Simulation summary

[vdW-DF2] Ge5SiC2 [Pm, No. 6] (remark: doubtful: it includes the strain energy of another functional's geometry): formation energy = 0.6 eV per atom